Simulation summary

According to HSE06 on r2SCAN geometries, an O atom (bonded to 1 In and 3 Zn at 1.90 to 2.39 Å) in amorphous InGaZnO4 (cooled at 3 K/ps) (defect-free, quenched sample 1) (remark: such values missed their lab check; a learned potential made the glass; the sign means little, as η is near 1) has a ¹⁷O C_Q of -3.63 MHz.